Computed values

Within B3LYP, In2SeS4 (I4/m) is found to have a theoretical band gap of 3.13 eV.

An iron-on-zinc substitution (Fe<sub>Zn</sub>) in CdZn<sub>2</sub>O<sub>3</sub> (I-4m2, tetragonal) (1 in 10) was studied in r2SCAN meta-GGA, where its lattice constant a equals 3.313 Å, its lattice constant c equals 14.44 Å, its mean distance from the doped site to its 4 nearest neighbours equals 1.904 Å and its change in volume per atom equals 0.549 %.